DFT results

Q: What does rSCAN give for a (100) slab of platinum digermanide (PtGe<sub>2</sub>) (space group Pnnm) (5.8 Å thick layer)?
A: The E<sub>vac</sub> − E<sub>F</sub> is 4.68 eV.

Q: What does r²SCAN+rVV10 give for the Ba<sub>4</sub>HgCdSn<sub>2</sub>(10-10) surface (space group R-3m) (8.7 Å thick layer)?
A: The E<sub>vac</sub> − E<sub>F</sub> is 2.80 eV.

Q: What does PBE+D3(BJ) give for an isolated sheet of TaWMoS<sub>6</sub> (space group Cm) (layer number N = 1)?
A: The E<sub>vac</sub> − E<sub>F</sub> is 5.73 eV.

Q: What does DFT-PBE give for the (0001) surface of dhcp Pd (space group P63/mmc) (11.3 Å film)?
A: The E<sub>vac</sub> − E<sub>F</sub> is 5.25 eV.
In experiments on Pd (Fm-3m), the work function is 4.99 eV (value at 0 K, vacuum thermionic emission).

Task: estimate the DFT (LDA) result for the Pb<sub>2</sub>SnSe<sub>3</sub>(11-20) surface (space group P-3m1) (6.4 Å thick layer).
Answer: E<sub>vac</sub> − E<sub>F</sub> 4.34 eV

Task: estimate the DFT-PBE result for the ordered Cs<sub>0.5</sub>Rb<sub>0.5</sub>(010) surface (space group P2<sub>1</sub>/m) (16.8 Å thick layer).
Answer: E<sub>vac</sub> − E<sub>F</sub> 0.67 eV

Q: What does DFT-PBE give for the CrSi2-type niobium digermanide(0001) surface (11.4 Å thick layer)?
A: The E<sub>vac</sub> − E<sub>F</sub> is 4.24 eV.

Task: estimate the DFT-r2SCAN result for the point defect Sb<sub>Ta</sub> in a sheet of tantalum diselenide (TaSe<sub>2</sub>) (x_Sb = 25%).
Answer: E<sub>vac</sub> − E<sub>F</sub> 5.62 eV

Q: What does DFT-PBE give for the ordered W<sub>0.5</sub>Mo<sub>0.5</sub>N(11-20) surface (space group P3m1) (4.2 Å thick layer)?
A: The E<sub>vac</sub> − E<sub>F</sub> is 3.86 eV.

Q: What does PBEsol+D3(BJ) give for a (101) slab of cupric oxide (CuO) (space group P4<sub>2</sub>/mmc) (5.1 Å thick layer)?
A: The E<sub>vac</sub> − E<sub>F</sub> is 5.26 eV.
In the lab, CuO (tenorite, C2/c) shows a work function of 5.3 eV.

Q: What does rSCAN give for a sheet of HfSeTe (space group P3m1) (2 layers)?
A: The E<sub>vac</sub> − E<sub>F</sub> is 4.86 eV.

Q: What does DFT-PBEsol give for a (100)-oriented slab of NbSiAs (roughly 10 Å in thickness, outermost As sites occupied by Ge)?
A: The E<sub>vac</sub> − E<sub>F</sub> is 4.57 eV.

Task: estimate the DFT-PBE result for the WMoN(110) surface (space group Imma) (4.5 Å thick layer).
Answer: E<sub>vac</sub> − E<sub>F</sub> 4.17 eV

Q: What does DFT-PBEsol give for the TiVSi<sub>4</sub>(010) surface (space group Amm2) (3.5 Å thick layer)?
A: The E<sub>vac</sub> − E<sub>F</sub> is 4.57 eV.

Q: What does vdW-DF2 give for the ordered Hf<sub>0.5</sub>Ti<sub>0.5</sub>Ge(010) surface (space group Amm2) (7.6 Å thick layer)?
A: The E<sub>vac</sub> − E<sub>F</sub> is 3.78 eV.

Q: What does optB88-vdW give for a sheet of GeSe2 (space group P-3m1) (2 layers) (remark: doubtful)?
A: The E<sub>vac</sub> − E<sub>F</sub> is 5.95 eV.